Simulation summary

At the r2SCAN meta-GGA level, ordered Ta0.5Nb0.5W2.5Mo0.5 [R3m, rhombohedral] (biaxially strained by -0.8% in the (0001) plane) shows an out-of-plane strain ε⊥ for the (0001) orientation of 0.794 %.
At the DFT (PBE) level, GaBP2 [R3m, rhombohedral] (biaxially strained by -2% in the (0001) plane) shows an out-of-plane strain ε⊥ for the (0001) orientation of 0.671 %.
At the DFT (PBE) level, MnNiAs2 [P-3m1, trigonal] (biaxially strained by -3.6% in the (0001) plane) (remark: not the ground state) shows an out-of-plane strain ε⊥ for the (0001) orientation of 3.983 %.
According to r2SCAN+D3(BJ), SnPt2Se6 [P-3m1, trigonal] (biaxially strained by +3% in the (0001) plane) has an out-of-plane strain ε⊥ for the (0001) orientation of -5.031 %.
At the DFT (PBE) level, ordered Mg0.5Zn0.5O [R-3m, rhombohedral] (biaxially strained by -2% in the (0001) plane) shows an out-of-plane strain ε⊥ for the (0001) orientation of 1.151 %.
At the PBE+D3(BJ) level, BiTaSe4 [P-6m2, hexagonal] (biaxially strained by +0.75% in the (0001) plane) shows an out-of-plane strain ε⊥ for the (0001) orientation of -0.548 %.
At the DFT (PBEsol) level, Zn6S3SeTe2 [P3m1] (+1.6% biaxial strain in the (0001) plane) shows an out-of-plane strain ε⊥ for the (0001) orientation of -0.903 %.
At the DFT (PBE) level, CuPt-ordered In0.5Ga0.5Sb (biaxially strained by -1.6% in the (0001) plane) shows an out-of-plane strain ε⊥ for the (0001) orientation of 0.832 %.
According to DFT (PBEsol), In2NAs [P3m1, trigonal] (biaxially strained by -1% in the (0001) plane) has an out-of-plane strain ε⊥ for the (0001) orientation of 0.696 %.
According to r2SCAN meta-GGA, O3-KCrS2 (biaxially strained by -1.2% in the (0001) plane) has an out-of-plane strain ε⊥ for the (0001) orientation of 0.746 %.
According to DFT (PBEsol), Ti3C2Si MAX phase (biaxially strained by +2.4% in the (0001) plane) has an out-of-plane strain ε⊥ for the (0001) orientation of -1.371 %.
According to DFT (PBEsol), HfZr3Nb2N6 [P3m1] (+1% biaxial strain in the (0001) plane) has an out-of-plane strain ε⊥ for the (0001) orientation of -0.899 %.
At the PBE+D3(BJ) level, ordered W0.5Mo0.5S2 [P-6m2, hexagonal] (biaxially strained by +2% in the (0001) plane) shows an out-of-plane strain ε⊥ for the (0001) orientation of -0.662 %.
At the DFT (PBEsol) level, K4ZnP2 [R-3m, rhombohedral] (biaxially strained by +3% in the (0001) plane) shows an out-of-plane strain ε⊥ for the (0001) orientation of -0.978 %.
At the DFT (PBEsol) level, CoAg [P3m1, trigonal] (biaxially strained by -0.5% in the (0001) plane) shows an out-of-plane strain ε⊥ for the (0001) orientation of 0.406 %.
According to r2SCAN meta-GGA, B5P3As2 [R3m, rhombohedral] (biaxially strained by +1% in the (0001) plane) has an out-of-plane strain ε⊥ for the (0001) orientation of -0.179 %.
At the DFT (PBE) level, Pd3CoSe2Te2 [P3m1, trigonal] (biaxially strained by +1.2% in the (0001) plane) shows an out-of-plane strain ε⊥ for the (0001) orientation of -1.364 %.
At the DFT-LDA level, TiMo3N4 [P-3m1] (-2% biaxial strain in the (0001) plane) shows an out-of-plane strain ε⊥ for the (0001) orientation of 1.045 %.
At the DFT (PBEsol) level, HfZrTiN3 [P3m1] (+2.25% biaxial strain in the (0001) plane) shows an out-of-plane strain ε⊥ for the (0001) orientation of -1.790 %.
According to PBE+D3(BJ), BiTe [P-3m1] (-1% biaxial strain in the (0001) plane) has an out-of-plane strain ε⊥ for the (0001) orientation of 1.127 %.
According to DFT (PBEsol), ordered Mg0.125Zn0.125Hg0.75Se0.125S0.125Te0.75 [R3m, rhombohedral] (biaxially strained by -0.75% in the (0001) plane) has an out-of-plane strain ε⊥ for the (0001) orientation of 0.575 %.
According to DFT (PBEsol), Mg3Ir [P6_3/mmc, hexagonal] (biaxially strained by +3% in the (0001) plane) has an out-of-plane strain ε⊥ for the (0001) orientation of -1.122 %.
According to DFT (PBEsol), Pb6PAs3 [R-3m] (+1.5% biaxial strain in the (0001) plane) has an out-of-plane strain ε⊥ for the (0001) orientation of -1.915 %.
According to DFT (PBEsol), Co2Cu [P-3m1, trigonal] (biaxially strained by +1% in the (0001) plane) has an out-of-plane strain ε⊥ for the (0001) orientation of -0.562 %.
According to DFT (PBE), InGaZnO4 [R3m, rhombohedral] (biaxially strained by +1.5% in the (0001) plane) has an out-of-plane strain ε⊥ for the (0001) orientation of -1.426 %.
At the DFT (PBEsol) level, Ti2Ni2AlSb [R3m, rhombohedral] (biaxially strained by -0.8% in the (0001) plane) shows an out-of-plane strain ε⊥ for the (0001) orientation of 0.582 %.
At the PBE+D3(BJ) level, ZrPtSe4 [P-3m1, trigonal] (biaxially strained by +0.8% in the (0001) plane) shows an out-of-plane strain ε⊥ for the (0001) orientation of -0.566 %.
According to DFT (PBEsol), hexagonal Pt2Si (biaxially strained by -2.4% in the (0001) plane) has an out-of-plane strain ε⊥ for the (0001) orientation of 3.855 %.
According to DFT (PBEsol), ilmenite CdTiO3 [R-3, rhombohedral] (biaxially strained by +2% in the (0001) plane) has an out-of-plane strain ε⊥ for the (0001) orientation of -1.982 %.
According to DFT (PBE), NiAgAl3 [P3m1, trigonal] (biaxially strained by +1.2% in the (0001) plane) has an out-of-plane strain ε⊥ for the (0001) orientation of -0.515 %.
According to rev-vdW-DF2, ordered MoSSe0.25Te0.75 [P3m1, trigonal] (biaxially strained by -1% in the (0001) plane) has an out-of-plane strain ε⊥ for the (0001) orientation of 0.418 %.
At the r2SCAN meta-GGA level, Y2CdP2Br2 [R3m, rhombohedral] (biaxially strained by -1.5% in the (0001) plane) shows an out-of-plane strain ε⊥ for the (0001) orientation of 1.258 %.